First-principles data

Task: estimate the r2SCAN result for PdAu3N in Pm-3m.
Answer: DOS near EF (about ±0.2 eV) 0.148 states/eV per atom, direction-averaged Drude plasma frequency 2.316 eV and product of resistivity and electron mean free path, averaged over directions 44.54 10⁻¹⁶ Ω m²

Task: estimate the HSE06 result for In2GaP3 in I-4m2 (at 4 GPa).
Answer: calculated min. direct gap 1.955 eV

Task: estimate the PBEsol result for Nb2RuMo4 in R3m.
Answer: calculated VBM–CBM gap 0.00 eV

Task: estimate the PET-OMat-S (machine-learned potential) result for Mg3ZnO4 in R-3m.
Answer: mean phonon thermal conductivity κph at a temperature of 300 K 8.739 W m-1 K-1, 300 K lattice thermal conductivity (LTC) transverse to the c axis 10.82 W m-1 K-1, phonon thermal conductivity along the c-axis at 300 K 4.581 W m-1 K-1 and κl,avg (300 K, no isotope scattering) 9.027 W m-1 K-1